DFT results

We ran LAK on r2SCAN geometries on an In atom (neighbours O at 2.04, 2.09, 2.11, 2.15 and 2.32 Å; nearest metal Zn at 3.16 Å; 5.11 Å from the defect) at an O vacancy (charge +1; the missing O was bonded to 3 In and 1 Zn; nearest metals Zn at 1.7 Å, In at 2.1 Å, In at 2.4 Å, In at 2.7 Å and In at 3.4 Å) in amorphous In-Ga-Zn oxide (In:Ga:Zn = 3:1:2) (remark: a learned potential made the glass; it may ionize in a larger cell; this form is never the stable one in HSE06) and found that its s-orbital spin population in the atom's PAW sphere is 0.003 electrons, its l = 1 projected spin population in the atom's PAW augmentation sphere is 0.001 electrons and its d-projected spin population within the atomic PAW sphere is 0.000 electrons.

When substitutional Hg on the Si site (Hg_Si) in 4H-carborundum [P63mc] (global-minimum configuration found for each charge state) is calculated with DFT-HSE06 (remark: not checked against measurements), the change in defect formation energy at -1.5% volumetric strain under hydrostatic deformation, charge state 0 is 238 meV, the change in defect formation energy at +1.5% volumetric strain under hydrostatic deformation, charge state 0 is -232 meV, the strain-induced shift in formation energy under -2% in-plane biaxial strain on (001), charge state q = 0 is 401 meV, the strain-induced shift in formation energy under +2% in-plane biaxial strain on (001), charge state q = 0 is -426 meV, the change in defect formation energy at -1% strain under uniaxial stress along [100] for charge state 0, most favorable orientation is 78 meV and the change in defect formation energy at +1% strain under uniaxial stress along [100] for charge state 0, most favorable orientation is -87 meV.

When the N–O complex (N_i–O_i) in diamond cubic elemental silicon [Fd-3m] (charge -1, Cs symmetry, local vibrational mode: the 5th highest of 5, mostly of atoms other than the defect's O and N) is calculated with DFT-r2SCAN, the wave number within the harmonic approximation is 567 cm⁻¹.

We ran HISS on Fe in an interstitial position (Fe_i) in alpha-quartz silicon(IV) oxide [P3221] (spin-polarized, total moment 3 μB at charge state +1 and 4 μB at charge state 0, not the lowest-energy structure but a metastable one at charge state +1) (remark: one vibration describes it poorly; such values missed their lab check) and found that its S (q = +1, from the q = 0 geometry) is 83, its ħΩ (charge +1, +1/0 configuration coordinate) is 46 meV, its ħΩ (charge 0, +1/0 configuration coordinate) is 23 meV and its emission linewidth at 0 K for hole capture by the 0 charge state is 0.53 eV.

When interstitial F at the threading screw (c-type) dislocation in gallium mononitride (GaN) [P63mc] (b = [0001], line direction [0001], lowest-energy core found, one defect every 10.4 Å along the line) is calculated with DFT-r2SCAN, the nearest-neighbour distance of F in the bulk, charge state -1 is 1.97 Å and the q_Löwdin(F), bulk, defect charge -1 is -0.44 e.

When the reaction Si-OH + NH3 → Si-NH2 + H2O of one molecule with one Si-OH bond in OH-containing amorphous SiO2 (OH/Si molar ratio 1/6, cell composition Si36O75H6) (single typical site, bond length 1.61 Å, target Si coordination: 4 O, leaving O coordination: 1 H and 1 Si, angle to the bond at O: 123°) is calculated with rev-vdW-DF2 on r2SCAN+rVV10 geometries (remark: barely checked against measurements; the glass is a bond-switching model; probably about 0.2 eV too low, to judge by coupled cluster on molecules), the transition-state energy relative to the gas-phase molecule and pristine glass is 1.21 eV and the ETS − E(lowest state of the molecule beside the bond) is 1.66 eV.

When substitutional Re on the Ga site (Re_Ga) in indium gallium zinc oxide (InGaZnO4) [P2/m] (ordered cation distribution, stable (not metastable) configuration for each charge state) is calculated with DD-r2SCAN (remark: the supercell may bias an open shell's anisotropy; not checked against measurements), the formation energy shift per percent of tensile biaxial (001) strain, q = +2, at EF = EV is 71 meV/% and the dE^f/dε under [100] uniaxial tension, charge state +2, EF = EV is 2 meV/%.

We ran harmonic transition-state theory on optB88-vdW//rev-vdW-DF2 on *CH3NH → *CH2NH + *H over Mo(111) (remark: the same calculation in rev-vdW-DF2 missed its lab check on barriers) and found that its log₁₀ of the forward rate constant kf (s⁻¹) at 200 °C is 5.9, its log₁₀ of the forward rate constant kf (s⁻¹) at 300 °C is 7.0, its log₁₀ of the forward rate constant kf (s⁻¹) at 400 °C is 7.9 and its 300 °C reverse rate constant per site at unit coverages, log10(k/s⁻¹) is 4.9.

We ran r2SCAN+rVV10 on EtCOOH adsorbed on bare W(110) (coverage 0.88 per nm², intact) and found that its adsorbate charge state from Bader charge analysis (net charge, electron gain negative) is -1.08 e and its ΔΦ_ads is -0.75 eV.

When the gas-phase reaction B(NiPr2)3 → BH(NiPr2)2 + iPrN=CMe2 is calculated with r2SCAN-D4//PBE0-D3(BJ) (remark: not checked against measurements), the heat of reaction at 298 K (ΔH, negative if exothermic) is 78.7 kJ/mol.

When the gas-phase reaction BMe2(OiPr) → BMe2(OH) + propene is calculated with ωB97M(2)//PBE0-D3(BJ) (remark: not checked against measurements), the single-step enthalpy barrier at 298 K is 259.1 kJ/mol.

When the O vacancy (V_O) in monoclinic zirconium(IV) oxide (charge +1, spin 1/2, on the O site with 3 Zr at a mean 2.09 Å, about C1 symmetry, nucleus: Zr with 6 O at 2.04 to 2.26 Å, with the most spin) is calculated with PBEsol on HSE06 geometries, the Voronoi spin population of the atom is 0.257 electrons.

We ran BEEF-vdW on rescaled rev-vdW-DF2 geometries on Rh in place of one Si atom in the top plane of the Si-terminated tetragonal MoSi2(112) surface (Rh relaxes off the site) (remark: the same calculation in rev-vdW-DF2 missed its lab check on pure metals) and found that its substitution energy of Rh for Si relative to bulk Rh and bulk Si is 0.57 eV and its ΔE_seg (this site minus the equivalent site at 4.4 Å depth) is -1.80 eV.

When the gas-phase dissociation GaH2Me → GaHMe + H is calculated with B2GP-PLYP-D3(BJ)//ωB97X-D3(BJ) (remark: not checked against measurements), the bond strength (BDE, 0 K) is 3.36 eV.

When the Sr + Hg system (two neutral atoms in free space) (Φ = V/VC, with VC the bare-nucleus Coulomb repulsion, lowest electronic state found) is calculated with scalar-relativistic r2SCAN (remark: not checked against measurements), the interatomic screening function at 0.35 Å separation is 0.0824, the interatomic screening function at 0.4 Å separation is 0.0650, the interatomic screening function at 0.45 Å separation is 0.0514, the interatomic screening function at 0.5 Å separation is 0.0406, the interatomic screening function at 0.6 Å separation is 0.0264 and the interatomic screening function at 0.7 Å separation is 0.0181.

We ran r2SCAN with a full core hole on an O atom (neighbours In at 2.02 Å (which has 5 O), In at 2.14 Å (6 O), In at 2.14 Å (6 O)) in amorphous In-Ga-Zn-O (In:Ga:Zn = 2:1:1) (defect-free quenched configuration #2, spectral broadening 1 eV, measured ZnO peak used as the energy calibration standard) (remark: such values missed their lab check; a learned potential made the glass) and found that its photon energy of the 5th of 5 absorption maxima at the oxygen K edge is 545.2 eV.

We ran ωB97M-V//ωB97X-D3(BJ) on the gas-phase ion-pair formation e⁻ + MoO2Cl2(NMe3) → MoOCl2(NMe3)⁺ + O⁻ + e⁻ (remark: not checked against measurements) and found that its thermodynamic threshold energy at 0 K is 10.96 eV.

We ran DFT-PBEsol on P42/nmc-phase Hf0.5Zr0.5O2 whose cation sites are 6.25% Ga and whose O sites are 1.56% vacant, the vacancies compensating the dopant (film constrained in plane to the (111) net of the polar phase, biaxially strained by +1%, own lowest-energy orientation, alloy modeled by one Hf15Zr15Ga2O63 SQS) (remark: the same calculation in r2SCAN+rVV10 missed its lab check; the tetragonal cell is distorted, and is tetragonal only on average) and found that its total energy relative to the ferroelectric orthorhombic (Pca2_1) film is 12.1 meV per formula unit.

When the gas-phase dissociative ionization e⁻ + SiF3(NCO) → SiF2(NCO) + F⁺ + 2 e⁻ is calculated with ωB97M-V//ωB97X-D3(BJ) (remark: not checked against measurements), the thermodynamic threshold energy at 0 K is 24.46 eV.

When O on N's site next to a vacancy of Si in Si2N2O [Cmc21] (charge -3, C1 symmetry, atom: the defect's O, with 2 Si as neighbours) is calculated with PBEsol at r2SCAN's lattice, the highest local vibrational mode (LVM) frequency with only this atom allowed to move is 1037 cm⁻¹.

We ran B3LYP-D4/C-PCM on the second transition state in the aqueous cleavage of the Si-Si bond of Si(OH)3-SiH3 (a cluster model of silicon) by OH⁻ (no further explicit waters, etchant at 1 mol/L, associative path; at this point: Si-Si breaks) and found that its Si–Si distance to the leaving group is 2.865 Å and its imaginary-mode frequency νi (magnitude) is 119 cm⁻¹.

We ran LDA on r2SCAN+rVV10 geometries on a freestanding (011)-oriented Hf0.5Zr0.5O2 thin film 8 cation layers thick, cut from the ferroelectric orthorhombic Pca2_1 phase (polar along c, Hf and Zr ordered in alternate layers, after adsorption of 1 H2O on each face of the 37 Å² cell) (remark: the same calculation in r2SCAN+rVV10 missed its lab check; includes the effect of the field from its faces' net charge; it may have no barrier to the lower form; rough, as the bare film leaves this phase; only metastable) and found that its adsorption energy per H2O relative to the bare film (negative if favorable) is -1.326 eV.

When a self-standing TiO2(100) film of 2 cationic layers derived from the bulk brookite structure (indexing cell: 9.2 × 5.4 × 5.1 Å, adsorbates: none) is calculated with r2SCAN+rVV10 (remark: not checked against measurements; the film left that phase as it relaxed, and what it became depends on the search), the surface excess stress per side of the slab, parallel to the 5.12 Å cell axis (negative if compressive) is -1.14 N/m, the excess in-plane normal force per unit width per face perpendicular to the 5.12 Å cell edge (positive in tension) is -1.79 N/m and the magnitude of the excess shear stress per face along the 5.12 Å cell edge is 0.00 N/m.

We ran r2SCAN + spin-orbit coupling + Boltzmann transport with a constant mean free path on Heusler Pd2ZrAl [Fm-3m] (relaxed using the r2SCAN functional) (remark: the same calculation in r2SCAN missed its lab check; the lattice has imaginary phonons at 295 K in one or more functionals) and found that its 295 K ordinary Hall coeff. (low field, − for electrons, + for holes) is 0.019 ×10⁻¹⁰ m³/C.

When vacancy-mediated migration of Al in molybdenum monocarbide (MoC) [P-6m2] (occupying the Mo lattice site, associated with a missing Mo atom) is calculated with optB86b-vdW on r2SCAN geometries (remark: the same calculation in r2SCAN missed its lab check), the activation energy of diffusion at a fixed vacancy concentration is 2.25 eV.

We ran rev-vdW-DF2 on C on N's site in free-standing monolayer ZrNCl (β) (remark: one charge is never the lowest in HSE06 (negative U); such values missed their lab check) and found that its (0/+) defect level above the top of the valence band is 0.88 eV, its (0/+) defect level below the bottom of the conduction band is 1.03 eV, its (+1/0) charge transition level relative to the vacuum level is -6.00 eV, its (−/0) defect level above the top of the valence band is 0.75 eV, its (−/0) defect level below the bottom of the conduction band is 1.16 eV and its (0/-1) charge transition level relative to the vacuum level is -6.13 eV.

We ran ωB97M-V//ωB97X-D3(BJ) on the reaction of IrCl(CO)3 with N2H4 to form Ir(NH2NH)(CO)3 and HCl in the gas phase (remark: this method missed its lab check on transition metals' reaction enthalpies) and found that its heat of reaction ΔH at 298 K is 84.3 kJ/mol, its Gibbs free energy of reaction at 100 °C and 1 bar is 89.6 kJ/mol, its Gibbs free energy of reaction at 200 °C and 1 bar is 90.7 kJ/mol, its Gibbs free energy of reaction at 300 °C and 1 bar is 91.6 kJ/mol and its Gibbs free energy of reaction at 400 °C and 1 bar is 92.3 kJ/mol.

We ran a mean-field microkinetic model on rev-vdW-DF2 (worse than guessing on published processes) on thermal ALD of Ru on Ru(0001) from Ru(EtCp)(dmpd), then chd (doses: 10 Pa for 2 s then 100 Pa for 10 s, with 5 s purges, chd: 1,3-cyclohexadiene, dmpd: 2,4-dimethylpentadienyl) (remark: this model missed its lab check; the model has no sink for the precursor's carbon, so any that stays limits growth; no growth of Ru, with solid C favoured; that may be false, as this functional puts deposition too far uphill) and found that its net Ru gain per ALD cycle at a substrate temperature of 100 °C is 0.00 atoms/nm², its net Ru gain per ALD cycle at a substrate temperature of 200 °C is 0.00 atoms/nm², its net Ru gain per ALD cycle at a substrate temperature of 300 °C is 0.00 atoms/nm² and its net Ru gain per ALD cycle at a substrate temperature of 400 °C is 0.00 atoms/nm².

We ran r2SCAN + spin-orbit coupling + Boltzmann transport with a constant mean free path on LuCd3 [Cmcm] (after r2SCAN structural relaxation, unit cell with c < a < b) (remark: not checked against measurements) and found that its Δρ⊥/ρ0 (orbital, averaged over three axes, Bλ = 100 T·nm) is 2.5 %, its Δρ⊥/ρ0 (orbital, averaged over three axes, Bλ = 1000 T·nm) is 51 %, its three-axis-averaged longitudinal orbital magnetoresistance at Bλ = 100 T·nm is 0.86 % and its three-axis-averaged longitudinal orbital magnetoresistance at Bλ = 1000 T·nm is 16 %.

When the reaction cyclo[CH(SiI)CHCHCHCH]* → cyclo[CH(Si)CHCHCHCH]* + I* on Ni-terminated δ-Ni2Si(100) (axes b < a < c) is calculated with optB88-vdW//rev-vdW-DF2 (remark: the same calculation in rev-vdW-DF2 missed its lab check), the reaction barrier measured from the adsorbed reactant is 0.12 eV.

We ran PBE0-D3(BJ)//ωB97X-D3(BJ) on gaseous ZnMe(NCO) (name: (isocyanato)(methyl)zinc) (remark: not checked against measurements) and found that its adiabatic IE is 10.18 eV, its electron affinity E(optimized neutral) − E(optimized anion) is 0.27 eV and its vertical electron detachment energy of the anion is 1.35 eV.

We ran ωB97M-V//r2SCAN+rVV10 on the reaction InCl* + F* + HCl(g) → InCl2* + HF(g) at a top In atom (originally bonded to 3 O and 3 F) on fluorinated bixbyite In2O3(111), with 3.4 F per nm² (1.78 nm² cell) (remark: not checked against measurements; a state may be metastable) and found that its ligand uptake energy (negative = exothermic) is -0.36 eV.